Within PBEsol, Al substituting for Fe in MnFe2Pt (I4/mmm) (1 in 18) (remark: not the ground state) is found to have an average DOS within approximately ±0.4 eV of the Fermi level of 1.115 states/eV per atom, a spin polarisation near the Fermi level of -0.61 %, a M_tot per cell of 73.79 μB and a max. atomic spin moment ms of 3.111 μB.